Calculated properties

Calculations on an In atom (bonded to 6 O; 3.57 Å from the defect) at interstitial H (charge +1; as a hydroxyl; nearest metals Zn at 2.4 Å, Ga at 2.5 Å, In at 2.8 Å, In at 2.9 Å and Zn at 2.9 Å) in amorphous InGaZnO4 with r²SCAN (remark: not checked against measurements; a learned potential made the glass; includes a lasting rearrangement of the glass; without the cell's charged background, about 0.2 eV higher per unit of positive charge; with the core hole its sign may differ) yield an initial-state In 1s binding-energy shift (relative to its element's mean in the defect-free film) of -0.20 eV and an initial-state In 1s binding-energy shift (relative to the same atom without the defect) of 0.15 eV.